Si (Fd-3m) doped with 0.781 at.% substitutional Bi (3.9×10²⁰ cm⁻³), without spin-orbit coupling, periodic arrangement of neutral dopant atoms, undoped bulk r2SCAN cell dimensions
functional: TASK on r2SCAN geometries
remark: not checked against measurements
free-electron count per dopant: 1

stack of α-In2Se3-type In2S3 (fourfold side up), α-In2Se3-type In2S3 (fourfold side down) and α-In2Se3-type In2S3 (fourfold side up) (bottom to top) in AcBbA BcCaB CbAaC stacking, stacking listed bottom to top, anions in uppercase
functional: r2SCAN+rVV10
remark: not checked against measurements
cell parameter a (kept at the isolated-layer value): 3.868 Å
magnitude of the electrostatic potential step across a lone α-In2Se3-type In2S3 layer on this lattice: 1.64 V
per-interface interlayer cohesive energy: 15.85 meV/Å²
dipole potential step (upper vacuum relative to lower vacuum): 1656.8 mV
perpendicular 2D polarization P_⊥ (positive from bottom to top): 14.67 pC/m

H-elimination step cyclo[CCCH2CH2CHCHCH2CH]* → cyclo[CCCH2CH2CCHCH2CH]* + H* on an Rh(211) slab
functional: r2SCAN+rVV10//rev-vdW-DF2
remark: not checked against measurements; the slab's lower magnetic state isn't used
reaction energy with each species adsorbed separately: 0.29 eV

2H-MoTe2, substitutional rhenium on the molybdenum site
functional: DD-RSH-CAM
PL FWHM (300 K, hole capture, initial charge 0): 0.26 eV

bare Si(001) slab with the (2×1) reconstruction, band of the twist of SiH2 bonded to Cl and Si (one mode per cell) at the reacting site after the step SiH3Cl(g) → SiH2Cl* + H* (at the two atoms of one dimer (bare Si and bare Si)), 2.4 nm² supercell
functional: DFT-PBEsol
remark: not checked against measurements; the product may have lower forms; rough, from few k-points
in-plane IR intensity per cell (x + y): 12 km/mol

AlN (wurtzite), Mg content 8.33% and Ti content 8.33% of cation sites, film orientation (0001), biaxial strain 0%, one Al40Mg4Ti4N48 SQS, switching path: uniform, via layered hexagonal
functional: DFT (r2SCAN)
remark: the same calculation in r2SCAN+rVV10 missed its lab check; real films switch at far lower fields
E_c (intrinsic, max. path slope, forward): 30.8 MV/cm
backward intrinsic coercive field (maximum-slope estimate from the switching path): 29.7 MV/cm

single Ga-for-Al substitution in the surface plane of NiAl(110) with mixed Al/Ni termination
functional: RPBE on rescaled rev-vdW-DF2 geometries
remark: the same calculation in rev-vdW-DF2 missed its lab check on pure metals
substitution energy E_sub with GaH3 gas minus 3/2 H2 as the Ga reservoir and solid Al as the Al reservoir: -1.01 eV
segregation energy E_seg with respect to the same type of site at a depth of 4.2 Å (negative if this site is favoured): -0.44 eV

amorphous InGaZnO4, O atom (neighbours Ga at 1.78 Å (which has 3 O), Ga at 1.89 Å (6 O), Zn at 1.95 Å (4 O); 3.06 Å from the defect) at an O vacancy (charge +1; the missing O was bonded to 2 Ga and 1 Zn; nearest metals Ga at 1.7 Å, Ga at 1.8 Å, Zn at 2.0 Å, In at 3.7 Å and Zn at 3.8 Å)
functional: HSE06 on r2SCAN geometries
remark: not checked against measurements; a learned potential made the glass; this form is never the stable one in HSE06
¹⁷O isotropic hyperfine coupling constant: -34.1 MHz
smallest-magnitude principal component of the oxygen-17 hyperfine interaction: -24.3 MHz
principal ¹⁷O hyperfine coupling constant of intermediate magnitude: -24.5 MHz
¹⁷O HFC tensor principal value of greatest magnitude: -53.3 MHz

a-Al2O3 slab with 7.2 surface OH per nm², reaction [C2H3O2]* + MoCl5 → Cl* + [C2H3O2]MoCl4* at a full inhibitor layer of acetic acid (bound by AcOH + OH* → C2H3O2* + H2O; 5.4 per nm²), 1.11 nm² surface unit cell
functional: rev-vdW-DF2//r2SCAN+rVV10
remark: not checked against measurements; an unconfirmed saddle; one patch of a glass that a learned potential made; other bonds change too; the reference layer relaxed to a lower form; the slab has a lower form
transition-state energy referenced to the reactants at infinite separation: 1.12 eV
activation energy from the adsorbed state: 2.06 eV

surface step NH2* + O* → NH* + OH* on the Co/Si-terminated (100) face of CoSi
functional: rev-vdW-DF2
length of the breaking N-H bond in the transition state: 1.44 Å
H–O distance in the transition state, forming bond: 1.15 Å
magnitude of the TS imaginary frequency with the slab atoms held fixed: 1079 1/cm
net QTAIM charge on the adsorbate in the transition state: -1.92 e
ΔZPE‡ (forward): -0.16 eV

dissociative attachment of a free electron to RhHCl (gas phase, products RhCl⁻ and H)
functional: r2SCAN-D4//ωB97X-D3(BJ)
remark: not checked against measurements
reaction threshold energy from thermochemistry at 0 K: 1.03 eV

amorphous oxide with a metal composition of In:Ga:Zn = 10:1:1, In atom (bonded to 6 O; 2.88 Å from the defect) at interstitial H (charge +1; as a hydroxyl; nearest metals In at 2.7 Å, In at 2.7 Å, In at 2.8 Å, In at 2.8 Å and In at 2.9 Å)
functional: DFT (r2SCAN)
remark: not checked against measurements; a learned potential made the glass; without the cell's charged background, about 0.2 eV higher per unit of positive charge; with the core hole its sign may differ
initial-state ΔBE(In 1s) vs. the In mean in the defect-free film: 0.12 eV
defect-induced initial-state shift in the In 1s binding energy of the same atom: 0.30 eV

AlHCl2 on Al-terminated γ-TiAl(110)
functional: RPBE//rev-vdW-DF2
remark: the same calculation in rev-vdW-DF2 missed its lab check
adsorbate binding energy (negative = attractive): -1.34 eV
E_form (ref. Al(s), HCl(g), H2(g)): -2.96 eV

Ca-doped rock-salt MgO (4 Ca replacing Mg in 16 formula units), 1 SQS cell, stress = 0
functional: DFT-PBEsol
remark: not checked against measurements
energy relative to 0.75 rock-salt MgO + 0.25 rock-salt CaO: 150.0 meV per formula unit

cubic In2O3, substitutional copper on the indium site, ground-state structure at each charge state q
functional: DD-r2SCAN
remark: the supercell may bias an open shell's anisotropy; not checked against measurements
lowest (most negative or least positive) strain derivative of the formation energy among defect orientations, (001) biaxial tension, charge state -1, Fermi level at the valence band maximum: 18 meV/%
maximum dE_f/dε over defect orientations for biaxial tensile strain in the (001) plane, q = -1, E_F at the VBM: 47 meV/%
strain derivative of the defect formation energy for uniaxial stress along [110] (tensile strain positive), charge state -1, E_F at the VBM, minimum over defect orientations: -24 meV/%
formation energy change per unit tensile strain under [110] uniaxial stress, highest value over orientations, q = -1, E_F at the valence band maximum: 56 meV/%

AuIn2 [No. 225]
functional: RPBE + Boltzmann transport with electron-phonon scattering
remark: the same calculation in r2SCAN missed its lab check on Hall coefficients for a constant mean free path
ordinary Hall effect (OHE) coefficient at 295 K (weak field, negative for electrons): 0.698 ×10⁻¹⁰ m³/C
phonon-limited μ_H(295 K): 7.1 cm² V⁻¹ s⁻¹

La3Sn5 [No. 63], relaxed using the r2SCAN functional, b the shortest axis and c the longest
functional: r2SCAN + Boltzmann transport with a constant relaxation time
remark: this method missed its lab check on Hall coefficients for a constant mean free path
low-field Hall coefficient R_0 for H ∥ a at T = 295 K: -7.42 ×10⁻¹⁰ m³/C
ordinary low-field Hall coefficient R_H for B ∥ b at 295 K (negative for electrons): -11.9 ×10⁻¹⁰ m³/C
low-field ordinary R_H (295 K, H ∥ c): -5.25 ×10⁻¹⁰ m³/C
orientation-averaged normal Hall coefficient at 295 K (low field, negative for n-type conduction): -8.17 ×10⁻¹⁰ m³/C

L12 Al3Zr(111) under a thin melt-quenched TiN layer, layer areal density 43 atoms/nm², average of 2 samples, 116 Å² in-plane cell
functional: DFT (r2SCAN)
remark: not checked against measurements; a learned potential made the layer; so thin a layer can crystallize, which makes the result depend on the cell; a wider cell would probably scatter more; a lower electronic state was found but not used
share of surface-reflected electrons that conserve k∥: 0.49
R_inter (fraction of electrons reflected into another band): 0.24

dissociative electron attachment to gas-phase Al(NH2)2 forming NH2⁻ and Al(NH2)
functional: PBE0-D3(BJ)//ωB97X-D3(BJ)
remark: not checked against measurements
reaction threshold energy from thermochemistry at 0 K: 2.13 eV

cyclo[CH2CH2CH2CHCH]* on W(110)
functional: rev-vdW-DF2
remark: this method missed its lab check
adsorbate binding energy (negative = attractive): -1.94 eV
formation energy ΔE_f with respect to gaseous CH4 and H2: 2.86 eV

gas-phase dissociation AsH2Et → AsH2 + C2H5
functional: CCSD(T)//ωB97X-D3(BJ)
remark: not checked against measurements
bond dissociation energy D_0: 2.54 eV

gaseous SiFI2, name: fluorodiiodosilyl radical
functional: binary-encounter-Bethe (BEB) theory on Hartree-Fock orbitals with an ωB97M-V threshold
remark: not checked against measurements
Maxwellian electron-impact ionization rate coefficient at T_e = 2 eV: 6.4e-16 m³/s
Maxwellian electron-impact ionization rate coefficient at T_e = 3 eV: 4.6e-15 m³/s
Maxwellian electron-impact ionization rate coefficient at T_e = 5 eV: 2.6e-14 m³/s
Maxwellian electron-impact ionization rate coefficient at T_e = 10 eV: 1.2e-13 m³/s

a-SiC:H (42 at.% H, Si40C44H60), reaction Si-Si + HF → Si-F + H-Si of one molecule with one Si-Si bond, attack on Si bonded to 3 C and 1 Si at one representative 2.48 Å bond, displacing Si bonded to 3 C and 1 Si at 99°, 107° and 110° to the breaking bond
functional: r2SCAN+rVV10
remark: barely checked against measurements; the glass is a bond-switching model; other bonds change too; probably about 0.2 eV too low, to judge by coupled cluster on molecules; the highest of 2 saddles
ΔE‡ (relative to the separated gas molecule and glass): 1.76 eV
energy barrier relative to the most stable pre-reaction complex at the bond: 2.19 eV

Sn substituting for Zn, with H added, near the a-Al2O3/a-InGaZn4O7 interface, in the amorphous InGaZn4O7, 6.8 Å away from interface 1
functional: hybrid DFT (HSE06)
remark: one site in one model
total spin magnetisation in charge state +1: 0.00 Bohr magnetons

•Si≡C3 defect near the Al2O3/4H-SiC(0001) interface, 0.8 Å into the 4H-SiC from interface 1, the Si face, (0001), of 4H-SiC against Al2O3, total charge 0, reaction: Si• + H2O → Si-OH + H
functional: hybrid DFT (HSE06)
remark: one path at one site in one model; an end point may not be fully relaxed; not checked against measurements
initial-state energy relative to the isolated neutral dangling bond and gas-phase H2O: 0.08 eV

SF6 adsorbed on AlN(0001), with NH2 on three in four of the top Al atoms and NH3 on the rest, coverage 1.00 per nm², intact
functional: RPBE-D3//r2SCAN+rVV10
remark: not checked against measurements; the slab has an unscreened polarization field
electronic adsorption energy ΔE_ads, exothermic negative: -0.20 eV

gas-phase reaction GaH2(NH2) → GaH + NH3
functional: r2SCAN-D4//PBE0-D3(BJ)
remark: not checked against measurements
enthalpy of activation, ΔH‡, at T = 298 K for one step: 243.4 kJ mol⁻¹

YF3(010) facet, ligand transfer F* + SiHCl(CH3)2 → Cl* + SiHF(CH3)2, which hands Cl to a top Y atom (originally bonded to 8 F), surface unit cell of 1.66 nm²
functional: ωB97M-V//r2SCAN+rVV10
remark: r2SCAN+rVV10 missed its lab check on barriers
activation barrier relative to the adsorbed state: 0.77 eV
energy of the TS referenced to the separated reactants: 0.14 eV
reverse activation energy from the adsorbed products: 1.23 eV
overall barrier height with desorption, max(E_j − E_i) for state j after state i: 0.80 eV

amorphous oxide with a metal composition of In:Ga:Zn = 2:1:1, Zn atom (with a share of the trapped electrons; neighbours O at 1.88 and 2.03 Å; H at 1.76 Å; nearest metal In at 2.68 Å; 1.47 Å from the defect) at an O vacancy holding one H (charge -1; as H on metal; the missing O was bonded to 2 In and 2 Zn; nearest metals Zn at 1.5 Å, In at 2.1 Å, In at 2.2 Å, Zn at 2.4 Å and In at 3.4 Å)
functional: LAK on r2SCAN geometries
remark: such values missed their lab check; a learned potential made the glass; it may ionize in a larger cell; metals trap two of the electrons, and in HSE06 such forms are almost never as stable as charge +1
C_Q (e²qQ/h) of ⁶⁷Zn: -17.4 MHz
electric-field-gradient (EFG) asymmetry η: 0.81

the gas-phase reaction Te(nPr)2 → TeH(nPr) + propene
functional: r2SCAN-D4//PBE0-D3(BJ)
remark: not checked against measurements
reaction enthalpy at 298 K: 88.7 kJ mol⁻¹

ZrAs [No. 225], DFT-r2SCAN optimised crystal structure
functional: PBEsol + Boltzmann transport with a constant mean free path
remark: the same calculation in r2SCAN missed its lab check; the lattice has imaginary phonons at 295 K in one or more functionals
ordinary Hall effect (OHE) coefficient at 295 K (weak field, negative for electrons): -1.77 ×10⁻¹⁰ m³/C

the gas-phase dissociative ionization e⁻ + CF2Br2 → CFBr2⁺ + F + 2 e⁻
functional: ωB97M-V//ωB97X-D3(BJ)
reaction threshold energy from thermochemistry at 0 K: 12.83 eV